DFT results

Formula; Case; Theory; Remark; (0/+) thermodynamic transition level above the valence band edge [eV]; (0/+) thermodynamic transition level below the conduction band edge [eV]
beta-silicon nitride; substitutional Nb impurity at the Si site, overall spin moment 0 μB when the defect charge is +1, 1 μB when it is 0; HISS; this method missed its lab check; 2.87; 3.75